The band of the N-H stretch of weakly hydrogen-bonded NH bonded to two Si (one mode per cell) at the reacting site before the step N-H* + N-HfCl3* → (N)2HfCl2* + HCl (earlier: HfCl4 binds at N-H and loses Cl as HCl) on β-Si3N4(0001) surface terminated with 6.0 NH2 and 6.0 NH per nm² (cell area 1.5 nm²) was studied in rev-vdW-DF2 (remark: not checked against measurements), where its out-of-plane IR intensity per cell equals 12 km/mol.

gaseous TiC10H27N3Si in the saturated vapor over solid Ti2(C6H15NSi)2(NMe2)4 (C6H15NSi has SMILES CC[Si]([N-2])(CC)CC) (molecular crystal, space group P21/c, 2 formula units per primitive cell) was studied in PBE0-D4//rev-vdW-DF2 (remark: the same calculation in rev-vdW-DF2 missed its lab check on differences between like compounds; melting and decomposition are ignored; this method overstates metal-organics' vapor pressures, on average over tenfold), where its mol. frac. at temp. where VP is 1 Torr equals 8.5e-19.

The band of the rock of CH3 bonded to N (mixed with the antisymmetric N-C stretch of CH3 bonded to N; the 3rd highest in wavenumber of 3 such; 2 modes per cell) at the reacting site before the step NMe2* + H* → HNMe2 (earlier: HNMe2 dissociates at a bond to H) on bare Ru(0001) (1.0 nm² cell) was studied in DFT-PBEsol (remark: such values missed their lab check in r2SCAN+rVV10), where its intensity-weighted centroid of the harmonic frequencies equals 1012 cm^-1.

Vanadium (V, which isn't a vacancy) on Al's site in zinc-blende AlP (space group F-43m) was studied in r²SCAN with HSE06 band edges (remark: such peaks were too low in GaN; this method missed its lab check on levels), where its PL peak position for radiative electron capture by the +1 charge state equals 1.65 eV.

Within r²SCAN ΔSCF on r²SCAN+rVV10 geometries, a Cl atom (in Cl2Hf; bonded to Hf, and to 2 Ti of the surface; one of 2 alike) of reacted HfCl4 (split into Cl2Hf (on Ti) and 2 × Cl (on Ti)) on bare Ti(0001) (coverage 0.84 per nm²) (remark: not checked against measurements; other products may be lower) is found to have a Cl 2p3/2 binding energy shift relative to Cl bonded to Hf in gas-phase HfCl4 (work function of the adsorbate-free surface added) of -1.81 eV, a Cl 2p3/2 BE shift, initial-state part (adsorbate-free surface WF added, reference: Cl bonded to Hf in gas-phase HfCl4) of 0.93 eV and an electronic relaxation part of the work-function-corrected chlorine 2p3/2 XPS shift vs. Cl attached to Hf in HfCl4 vapour (Φ of the adsorbate-free surface added) of -2.74 eV.

One impact of a neutral 25 eV Ar atom on Cl-Si(111) with one Si-Cl bond on each topmost Si atom (0° incidence, line of flight 1.72 Å from Cl located 2.1 Å above the top and 1.72 Å from Si located at the top, surface temperature 0 K, at the frame of greatest force on the projectile) was studied in r²SCAN+rVV10 on r²SCAN geometries (remark: not checked against measurements; one trajectory, not a mean), where its E_pot − E_pot(slab at rest, projectile at ∞) equals 12.92 eV.

the gas-phase dissociative ionization e⁻ + Nb(SiMe3)F4 → Nb(SiMe3)F3⁺ (rearranged) + F + 2 e⁻ was studied in B2GP-PLYP-D3(BJ)//ωB97X-D3(BJ) (remark: not checked against measurements; a ground state's spin is unsure), where its thermochemical threshold at 0 K equals 12.44 eV.

Within DFT (r2SCAN), a Ga atom (bonded to 4 O; 2.53 Å from the defect) at interstitial H (charge +1; as a hydroxyl; nearest metals Ga at 2.5 Å, Ga at 2.6 Å, Ga at 3.1 Å, Ga at 3.4 Å and Ga at 3.5 Å) in amorphous Ga-Zn oxide (Ga:Zn = 5:1) (remark: such values missed their lab check; a learned potential made the glass) is found to have a ⁷¹Ga C_Q of -18.8 MHz and a quadrupolar asymmetry of 0.83.

Within hybrid DFT (HSE06), a Mg-on-Ga substitution complexed with a B-on-Ga substitution in gallium nitride (charge 0, spin 1/2, about C1 symmetry, nucleus: B with 3 N at 1.48 to 1.55 Å, part of the defect, 2.79 Å from the atom with the most spin) (remark: in a test radical the isotropic part was over 25% off the all-electron value) is found to have a boron-11 hyperfine tensor eigenvalue closest to zero of 0.65 MHz, a middle ¹¹B hyperfine tensor eigenvalue (ordered by magnitude) of -1.31 MHz, a ¹¹B principal hyperfine component Azz (largest in magnitude) of -1.38 MHz and a core spin-polarisation contribution to the ¹¹B Fermi contact term of 0.81 MHz.

the second transition state in the aqueous cleavage of the Si-C bond of Si(OH)F2-CH3 (a cluster model of a low-k organosilicate) by water (helped by ethylenediamine) (3 further explicit waters, etchant at 1 mol/L, associative path; at this point: Si-C breaks and H transfer) was studied in ωB97M-V/SMD//B3LYP-D4, where its Wiberg bond index (WBI) for the Si-C bond to the departing group equals 0.35, its net atomic charge of the silicon centre from intrinsic atomic orbitals equals 1.95 e and its leaving-carbon IAO charge equals -0.82 e.

the HF* → F* + H* elementary step on the (112) facet of tetragonal WSi2 (Si termination, 16.9 F/nm² precoverage) (surface cell area 1.24 nm²) was studied in rev-vdW-DF2 (remark: the layer has a lower arrangement that the search missed; the surface itself rearranges; may include a further rebuilding of the surface), where its breaking F-H bond distance at the TS equals 1.16 Å, its imaginary frequency of the transition state (magnitude, rigid slab) equals 913 cm^-1, its Q_ads^TS (Bader, net) equals -0.37 e and its ZPE correction to the forward barrier equals -0.11 eV.

An O atom (bonded to 2 In and 1 Zn; 3.87 Å from the defect) at interstitial H (charge -1; as H on metal; nearest metals In at 1.8 Å, In at 2.0 Å, Zn at 2.9 Å, Zn at 3.1 Å and In at 3.4 Å) in a-InZnO (In:Zn = 2:1) was studied in DFT (r2SCAN) (remark: not checked against measurements; a learned potential made the glass; usually not the lowest form at this charge; without the cell's charged background, about 0.2 eV higher per unit of positive charge; with the core hole its sign may differ), where its O 1s BE shift (initial state only) vs. mean O BE of the defect-free film equals -0.27 eV and its initial-state O 1s core-level binding energy shift relative to the same atom in the defect-free structure equals -0.11 eV.

Within DFT (r2SCAN), nitrogen trapped by the carbon vacancy in AlTi2C (space group No. 194) (vacancy creation plus N insertion beside 6 Ti, NH3 dissociating to supply N and give off H2, removed C at the pure element's chemical potential) (remark: not checked against measurements) is found to have a solution energy E_sol excluding zero-point energy of -1.09 eV and an E_sol (with ZPE) of -1.51 eV.

RhH(CO)4 + CH3SH → Rh(CH3S)(CO)4 + H2 (gas-phase protonolysis) was studied in ωB97X-D3(BJ), where its molar reaction entropy ΔrS at T = 298 K and p = 1 bar equals -43.3 J/(mol K) and its change in zero-point energy on reaction equals -12.9 kJ/mol.

I on C's site in 3C-SiC (space group F-43m) (charge +1, no free-carrier scattering) was studied in r²SCAN + T-matrix and Boltzmann transport (remark: this method missed its lab check on dopants that give free carriers; the defect's scattering is probably a little low; may not be converged in the phonon mesh), where its defect concentration at which κ_latt(300 K) is 10% below its defect-free value equals 2.7e+18 per cm³ and its defect concentration at which κ_latt(300 K) is 50% below its defect-free value equals 4.5e+19 per cm³.

Within HSE06 ΔSCF, an O atom (bonded to 1 H at 0.96 Å, 1 Si at 1.80 Å and 1 Zr at 2.25 Å; bonded to the added H; 0.8 Å into the amorphous SiO2 from the interface) at interstitial H (charge +1; 1.0 Å into the amorphous SiO2 from the interface) in a stack of orthorhombic Hf0.5Zr0.5O2(100) on amorphous SiO2 (remark: atoms' shifts narrowly missed their lab check; one small model of the interface; the alloy is an ordered stand-in) is found to have a defect-induced shift in the O 1s binding energy of the same atom of 1.85 eV.

wurtzite AlN alloyed with Zn and Hf at 16.7% and 16.7% of the cation sites, respectively ((0001) film, -3% biaxial strain, Al32Zn8Hf8N48 SQS cell, homogeneous polarization switching via the h-BN-like structure) was studied in DFT (LDA) (remark: the same calculation in r2SCAN+rVV10 missed its lab check; real films switch at far lower fields), where its homogeneous-switching coercive field from the path's steepest slope, forward equals 43.0 MV/cm and its theoretical intrinsic coercivity from the steepest slope of the polarization-reversal path, backward equals 39.9 MV/cm.

An ordered monolayer of the phosphonic acid C11H25O3P (R-PO(OH)2 → RPO3H* + H*, R = undecyl, H* on a surface anion) on bare rutile SnO2(110) (4.66 molecules per nm², 2 per cell) was studied in rev-vdW-DF2 (remark: this kind of calculation missed its lab check; sensitive to the slab's thickness; not every molecule is bonded to the surface; a proton has passed between the heads, so the equation gives their average form), where its monolayer height, measured from the uncoated surface's highest atom to the molecules' highest atom with H omitted equals 14.1 Å.

Within LAK on r²SCAN geometries, an In atom (bonded to 7 O at 2.07 to 2.50 Å) in a-In–Ga–Zn–O with cation ratio In:Ga:Zn = 1:4:1 (defect-free quenched configuration #5) (remark: such values missed their lab check, which had only other elements; a learned potential made the glass) is found to have a ¹¹⁵In C_Q of 182 MHz.

Within optB86b-vdW on r²SCAN geometries, the Ir interstitial in AlTi2N (space group No. 194) (remark: not checked against measurements) is found to have a heat of solution of Ir from bulk iridium of 0.80 eV.

Within rev-vdW-DF2, the reaction Hf(NH2)I* → HfI* + NH2* on Hf/N-terminated HfN(100) (remark: this method puts whole depositions too far uphill) is found to have a reaction energy E_rxn, non-interacting separate adsorbates of 1.42 eV.

Within r²SCAN+rVV10, a single Ti adatom on Mo(211) (remark: this method missed its lab check on barriers; the slab's magnetism may be an artefact) is found to have a lowest hopping diffusion barrier of 0.401 eV and an activation energy for adatom hopping in the second easiest direction of 2.069 eV.

Within r²SCAN ΔSCF on r²SCAN+rVV10 geometries, a surface O atom (bonded to 2 Ta, and to Ti of the adsorbate; 2.6 Å below the adsorbate-free surface's top heavy atom) beside the adsorbed product of the step O-Ti(OiPr)3* + H2O → O-Ti(OH)(OiPr)2* + iPrOH (earlier: Ti(OiPr)4 binds at O-H and loses OiPr as iPrOH) on amorphous Ta2O5 with 4.7 OH per nm² (coverage 0.79 per nm²) (remark: its lab check passed, but had no case like this; one small patch, and a learned potential made the glass; the surface is metastable, as it has a lower form; the product may have lower forms) is found to have an EB(O 1s) (adsorbate-free surface E_vac = 0, calibrated to one experimental line) of 535.51 eV, a binding energy offset of the oxygen 1s photoemission peak from the substrate's own peak of 0.28 eV, an initial-state contribution to the substrate-referenced oxygen 1s binding-energy shift of 0.26 eV and a final-state contribution to the O 1s core-level shift relative to the substrate peak of 0.02 eV.

Within rev-vdW-DF2, a single Mn adatom on bare CoSi2(111), ending in a Si-Co-Si trilayer (remark: the same calculation in r2SCAN+rVV10 missed its lab check on barriers) is found to have a lowest hopping diffusion barrier of 1.273 eV.

the first intermediate in the aqueous cleavage of the Si-C bond of SiF3-CH2Cl (a cluster model of a low-k film, as made or after a plasma) by OH⁻ (3 further explicit waters, etchant at 1 mol/L, associative path; at this point: adduct) was studied in B3LYP-D4/C-PCM, where its interatomic distance r(Si-C) for the bond to the departing group equals 1.898 Å, its interatomic distance between Si and O in the new bond equals 1.679 Å and its entering group–reaction centre–leaving group bond angle equals 123 deg.

Within optB86b-vdW, a 3-layer stack of α-In2Se3-type Ga2Se3 (fourfold side down) in AbBcA BaAcB AbBcA stacking (sites lettered from the bottom, anions in capitals) (remark: not checked against measurements; rough, as the gap is nearly or fully closed; sensitive to the choice of valence shells) is found to have a vertical distance between the adjacent surface atomic planes of layers 1 and 2, counted from the bottom of 3.161 Å and a vertical distance between the adjacent surface atomic planes of layers 2 and 3, counted from the bottom of 3.163 Å.

A Ga atom (neighbours O at 1.82, 1.84 and 1.96 Å; nearest metal Zn at 2.72 Å; 1.62 Å from the defect) with the most spin in its sphere at an O vacancy with one H 2.3 Å away (charge 0; as H on metal; the missing O was bonded to 1 Ga and 2 Zn; the metals nearest to the vacant site are Ga at 1.6 Å, Zn at 2.0 Å, Zn at 2.7 Å, Ga at 3.0 Å and Ga at 3.7 Å) in low-density a-InGaZnO4 (ρ = 5.53 g/cm³) was studied in HSE06 on r²SCAN geometries (remark: not checked against measurements; a learned potential made the glass; the structure isn't a minimum in HSE06; it may ionize in a larger cell; this method's Ga and In couplings were 30 to 70% too small in two measured radicals; the isotropic part lacks core polarization; this form is never the stable one in HSE06), where its isotropic hyperfine parameter for ⁶⁹Ga equals 2512 MHz, its principal ⁶⁹Ga hyperfine coupling constant of smallest magnitude equals 2439 MHz, its principal ⁶⁹Ga hyperfine coupling constant of intermediate magnitude equals 2440 MHz and its largest-magnitude principal value of the ⁶⁹Ga hyperfine tensor equals 2655 MHz.

The reaction In(CH3)3(g) + H* → In(CH3)2* + CH4(g) (exchange with a surface group; the molecule's C atom bonds to the surface group's H atom, and the rest of the molecule stays on the surface) at a surface N atom on H-covered InN(000-1) (H on three top atoms in four, 1.30 nm² cell) was studied in RPBE//r²SCAN+rVV10 (remark: not checked against measurements; includes a rearrangement after desorption), where its ΔE_des of the gaseous product equals -0.37 eV.

A Zn atom (neighbours O at 1.97, 2.01 and 2.01 Å; H at 1.65 Å; nearest metal Zn at 2.57 Å; 1.65 Å from the defect) at an O vacancy holding one H (charge +1; as H on metal; the missing O was bonded to 1 In and 2 Zn; nearest metals Zn at 1.7 Å, Zn at 1.7 Å, Zn at 2.8 Å, In at 3.0 Å and In at 3.3 Å) in a-In–Ga–Zn–O with cation ratio In:Ga:Zn = 1:1:4 was studied in HSE06 on r²SCAN geometries (remark: such values missed their lab check; a learned potential made the glass; includes a lasting rearrangement of the glass), where its ⁶⁷Zn quadrupolar coupling constant C_Q equals 20.5 MHz and its quadrupolar asymmetry equals 0.46.

Ti migration by the vacancy mechanism in ScAl (space group Pm-3m) (on Sc's site, paired with a vacancy of Sc) was studied in DFT (r2SCAN), where its QTAIM charge of Ti in the ground-state configuration equals 0.79 e, its magnetic moment of Ti in the lowest-energy state equals 0.28 Bohr magnetons, its ground-state relaxation volume equals -17.7 Å³, its minimum Ti-Al distance in the ground state equals 2.80 Å and its minimum Ti-Sc distance in the ground state equals 3.29 Å.

Within r²SCAN molecular dynamics, one impact of a neutral 50 eV Ar atom on aminated monoclinic HfO2(001), with 3.8 bridging NH2 and 3.8 bridging OH per nm², after adding 3.8 HF per nm² (normal-incidence trajectory, lateral offset 0.12 Å from F (0.3 Å above top) and 1.94 Å from Hf (0.8 Å below top), T = 0 K) (remark: not checked against measurements; the total energy wasn't well conserved; one trajectory, not a mean) is found to have a kinetic energy Ek of Ar after scattering from the surface of 4.30 eV and an E_f/Ei of the scattered Ar of 8.6 %.

Within LAK on r²SCAN geometries, an O atom (bonded to 1 Ga and 2 Zn; 3.03 Å from the defect) at an O vacancy with one H 4.2 Å away (charge -1; as H on metal; the missing O was bonded to 1 Ga and 3 Zn; the metals nearest to the vacant site are Zn at 1.4 Å, Zn at 1.4 Å, Zn at 1.6 Å, Zn at 3.4 Å and Zn at 3.4 Å) in a-In–Ga–Zn–O with cation ratio In:Ga:Zn = 1:3:6 (remark: such values missed their lab check; a learned potential made the glass; metals trap two of the electrons, and in HSE06 such forms are almost never as stable as charge +1) is found to have a nuclear quadrupole coupling constant C_Q of ¹⁷O of 4.98 MHz.